First-principles data

When a GaN channel with an a-Al₀.₈Sm₀.₂O₁.₅ dielectric is calculated with dielectric-dependent PBE0 (remark: a learned potential made the glass; 4f levels left out), the computed band gap of the dielectric is 6.766 eV.
When a ScAl₃(110) (Pm3̄m)/Zn₂SnO₄(001) (Imma) [spinel (100)] stack is calculated with r2SCAN+rVV10 with HSE06 band edges (remark: this method failed a lab check: a barrier's change between two metals on one substrate), the n-type barrier height is -0.04 eV and the p-type barrier height is 2.86 eV.
We ran r2SCAN with HSE06 band edges on crystalline NbTaC₂ in contact with a-HfO₂ (remark: a learned potential made the glass; doubtful) and found that its p-type barrier height is 3.743 eV.
When the Pt₃In/Ge(111) metal-semiconductor junction is calculated with r2SCAN with HSE06 band edges (remark: this method failed its lab check), the n-type barrier height is 0.71 eV and the p-type barrier height is -0.05 eV.
We ran r2SCAN+rVV10 with HSE06 band edges on an Au(111) (Fm3̄m)/Li₃As(0001) (P6₃/mmc) stack (remark: this method failed a lab check: a barrier's change between two metals on one substrate) and found that its n-type barrier height is 0.43 eV and its p-type barrier height is 0.65 eV.
When Pnma BaCO3(001) on P63mc GaN(10-10) is calculated with r2SCAN+rVV10, the work of separation W_sep is 0.96 J/m^2, the shortest interatomic distance across the interface is 2.05 angstrom and the interfacial dipole energy is -2.53 eV.
When Ni₃P(110) (I4̄) on SrMg(100) (Pm3̄m) is calculated with r2SCAN+rVV10, the work of separation W_sep is 2.41 J/m^2, the shortest interatomic distance across the interface is 2.37 angstrom and the contact potential difference V_CPD is 1.47 eV.
When the RhSn₂/3C-SiC(001) metal-semiconductor junction is calculated with r²SCAN, the interfacial energy γ is 1.15 J/m^2.
When Pt-doped Ni at 550 K is calculated with r²SCAN, the grain boundary segregation free energy is -0.341 eV, the segregation energy at the most favourable site is -0.669 eV and the ΔV per solute atom is 5.934 Å3.
When BaAg₅(0001) (P6/mmm) on AlGaAs₂(100) (P4̄m2) [zincblende (110)] is calculated with r2SCAN+rVV10, the shortest interatomic distance across the interface is 2.53 angstrom and the interfacial dipole energy is -0.53 eV.
When the HfSi/Si(111) metal-semiconductor junction, with Mg segregated at the interface is calculated with r2SCAN with HSE06 band edges (remark: this method failed its lab check), the n-type barrier height is 0.43 eV and the p-type barrier height is 0.69 eV.
We ran HSE06 + spin-orbit coupling on InAs0.8125P0.1875/InAs on InAs0.875P0.125(001) and found that its ΔEc (InAs relative to InAs₀.₈₁₂₅P₀.₁₈₇₅) is -0.086 eV, its ΔEv (InAs₀.₈₁₂₅P₀.₁₈₇₅ relative to InAs) is -0.078 eV, its computed Eg(InAs₀.₈₁₂₅P₀.₁₈₇₅) is 0.467 eV and its computed Eg(InAs) is 0.303 eV.
When a MoTe₂ monolayer channel with an a-Ga₀.₈Si₀.₂O₁.₁₆N₀.₂₉ dielectric is calculated with dielectric-dependent PBE0 (remark: a learned potential made the glass; this method failed its lab check), the computed band gap of the dielectric is 4.351 eV.
We ran r2SCAN+rVV10 on F-43m GaAs(110) on F-43m InP(110) and found that its ideal work of separation is 1.69 J/m^2, its shortest interatomic distance across the interface is 2.37 angstrom and its dipole at the interface is 0.07 eV.
We ran r2SCAN+rVV10 with HSE06 band edges on a Mo₂C(010) (Pbcn)/BaAl₂O₄(0001) (P6₃22) stack (remark: this method failed a lab check: a barrier's change between two metals on one substrate) and found that its n-type barrier height is 1.59 eV and its p-type barrier height is 4.05 eV.
We ran r2SCAN+rVV10 on Pnma Pt2Ge3(100) on P63/mmc MoTe2(0001) and found that its shortest interatomic distance across the interface is 2.75 angstrom and its interfacial dipole energy is 0.14 eV.